DFT results

Formula	System	Functional	Remark	Thermochemical reaction threshold ΔE(0 K) [eV]
gas-phase dissociative electron attachment e⁻ + SiMe3(iBu) → SiMe2(iBu)⁻ + CH3	-	B2GP-PLYP-D3(BJ)//ωB97X-D3(BJ)	not checked against measurements	2.95
gas-phase dissociative electron attachment e⁻ + SiMe2(OSiMe3)2 → (CH3)3SiOSi(CH3)2OSi(CH2)(CH3)2 + H⁻	parent molecule: octamethyltrisiloxane	ωB97M-V//ωB97X-D3(BJ)	not checked against measurements	3.55
the gas-phase dissociative electron attachment e⁻ + Hf(MeCp)2(OMe) → Hf(MeCp)2⁻ + OCH3	-	PBE0-D3(BJ)//ωB97X-D3(BJ)	not checked against measurements	4.58
the gas-phase dissociative ionization e⁻ + H2CN → HCN + H⁺ + 2 e⁻	parent molecule: methaniminyl radical	PBE0-D3(BJ)//ωB97X-D3(BJ)	not checked against measurements	14.95
gas-phase ion-pair formation e⁻ + NEt3 → CH3CH2N(CH2)CH2CH3⁺ + CH3⁻ + e⁻	parent molecule: triethylamine	r2SCAN-D4//ωB97X-D3(BJ)	not checked against measurements	8.52
electron-impact dissociative attachment of IrOCl₄ gas forming IrOCl₃ and Cl⁻	-	B2GP-PLYP-D3(BJ)//ωB97X-D3(BJ)	not checked against measurements	-2.22
production of OAc⁻ plus SiCl₃ by dissociative attachment of a free electron to vapor-phase SiCl₃(OAc)	-	B2GP-PLYP-D3(BJ)//ωB97X-D3(BJ)	not checked against measurements	1.78
the gas-phase dissociative electron attachment e⁻ + SiMe3(OAc) → SiMe3⁻ + OAc	-	r2SCAN-D4//ωB97X-D3(BJ)	not checked against measurements	4.11